## FrRuF6(11-20) surface [R-3m], 12.2 Å film
r2SCAN results
magnetic moment: 0.38 μB/atom

## LaNiAl4Ge2 [R-3m], (10-10) surface, 5.9 Å film
PBEsol results
calculated band gap: 0.00 eV

## Hf3Zr6N [Cmc21]
PBEsol results
formation energy: -0.41 eV/atom

## Hf2NiAg3(110) surface [P4mm], 9.7 Å film
r2SCAN results
remark: doubtful
work function: 4.46 eV

## PdAuAg6 [P-6m2]
HSE06 results
density of states within about 0.4 eV of the Fermi level: 0.217 states/eV per atom

## TaMoAs2 [P-3m1], Nb-on-Mo substitution, 1 in 9
SCAN+rVV10 results
density of states within about 0.4 eV of the Fermi level: 0.406 states/eV per atom

## Cs2BaSn2S4(010) surface [C2/m], 4.1 Å film
HSE06 results
surface energy: 0.19 J/m2

## Sr3Si2As4(001) surface [C2/c], 9.3 Å film
HSE06 results
ionization potential: 4.51 eV

## YTaCo4B4 [P4/mmm], neutral B vacancy (5-fold site), 40-atom cell, from the pure elements
OFR2 results
remark: doubtful: it includes the strain energy of another functional's geometry
formation energy: 3.16 eV

## SrZn2Al2 [I4/mmm]
PET-OMAD-S (machine-learned potential) results
shear modulus (Hill average): 36.02 GPa
Young's modulus (Hill average): 89.69 GPa
elastic constant C11: 101.4 GPa
elastic constant C12: 25.16 GPa
elastic constant C13: 47.51 GPa
elastic constant C33: 85.01 GPa

## In2Ga2S5Se(100) surface [C2], 18.6 Å film
LDA results
remark: doubtful: the cells may differ in a second way, such as a distortion that only some of them made, so their differences needn't come from the stated change
calculated smallest direct gap: 0.869 eV

## MgHfSn2 [R-3m]
optB86b-vdW results
remark: doubtful: it includes the strain energy of another functional's geometry
formation energy: -0.21 eV/atom

## Ti2Ir6B [Fm-3m]
r²SCAN-L results
density of states within about 0.4 eV of the Fermi level: 0.418 states/eV per atom

## Nb4N5 [I4/m], Sn-on-Nb substitution, 1 in 16
mBEEF results
density of states within about 0.4 eV of the Fermi level: 0.201 states/eV per atom

## BaNi2Cu3 [Cmcm], neutral O interstitial, 24-atom cell, from the pure elements
BEEF-vdW results
remark: doubtful: it includes the strain energy of another functional's geometry
formation energy: -2.31 eV

## ordered AlP0.6As0.4(010) surface [Cm], 7.8 Å film
mBEEF results
remark: doubtful: it includes the strain energy of another functional's geometry
surface energy: 0.91 J/m2